DFT results

NdSm₂Ta₃O₁₂ (neodymium samarium tantalum oxide) in P2/c, monoclinic, (010) slab by HSE06, as a correction to r2SCAN (remark: 4f levels left out) → depth of the HSE06 conduction band minimum below the vacuum level 2.76 eV, ionization energy (HSE06) 8.37 eV
Al₅Mg₂Ba₂LiN₈ (011̄) surface in P1̄, triclinic by HSE06, as a correction to r2SCAN (remark: about 1.1 eV more on a face of like energy) → depth of the HSE06 conduction band minimum below the vacuum level -0.52 eV, HSE06 ionization potential of the most stable surface 2.78 eV
monazite-type lanthanum arsenate (110) surface in P2₁/c, monoclinic by HSE06, as a correction to r2SCAN → depth of the HSE06 conduction band minimum below the vacuum level 2.11 eV
hexagonal lanthana (011̄1) surface in P3̄m1, trigonal by HSE06, as a correction to r2SCAN (remark: about 0.5 eV more on a face of like energy) → depth of the HSE06 conduction band minimum below the vacuum level 0.63 eV, HSE06 ionization potential of the most stable surface 5.91 eV; vs expt.: La2O3 (P-3m1): electron affinity 1.9 eV
TlAlS₂ (thallium aluminum sulfide) in C2/c, monoclinic, (001) slab by HSE06, as a correction to r2SCAN+rVV10 → depth of the HSE06 conduction band minimum below the vacuum level 3.56 eV
Gd₂ZrO₅ (gadolinium zirconium oxide) in Cmcm, orthorhombic, (110) slab by HSE06, as a correction to r2SCAN (remark: about 0.5 eV less on a face of like energy) → depth of the HSE06 conduction band minimum below the vacuum level 1.13 eV, ionization energy (HSE06) 6.61 eV